Calculations on W3S4Te2 (Cm) with rVV10 yield a calculated maximum bandgap in the neighbourhood of the Fermi energy of 0.759 eV and a calculated E_gap (HOMO-LUMO) of 0.759 eV.

With HSE06, we obtain for LiH2SeI (Pmma) a calculated maximum bandgap in the neighbourhood of the Fermi energy of 4.078 eV and a calculated E_gap (HOMO-LUMO) of 4.078 eV.

Calculations on neutral argon in an interstitial position in Rb2ZrBr6 (I4/m) (36-atom cell) with HISS yield a calculated maximum bandgap in the neighbourhood of the Fermi energy of 4.384 eV and a calculated E_gap (HOMO-LUMO) of 4.384 eV.

Calculations on a gallium atom occupying a zinc lattice site (site 1 of 2) in CdZn2Se3 (P3m1) (1 in 8) with LDA yield a calculated maximum bandgap in the neighbourhood of the Fermi energy of 0.220 eV and a calculated E_gap (HOMO-LUMO) of 0.000 eV.